DFT results

Within r2SCAN on r2SCAN+rVV10 geometries, a surface Cu atom (bonded to 8 Cu, and to Si of the adsorbate; level with the adsorbate-free surface's top heavy atom) beside reacted SiHCl3 (split into Cl2HSi (on Cu) and Cl (on Cu)) on uncovered (100) face of copper (coverage 0.99 per nm²) (remark: other products may be lower) is found to have a Bader charge of Cu (ground state) of -0.04 e and a Bader charge of Cu (with the core hole, counting its charge) of 0.45 e.